crystal; symmetry; functional; formation energy from the elements [eV/atom]
NaNiOF2; P-1, No. 2; PBE+U; -1.90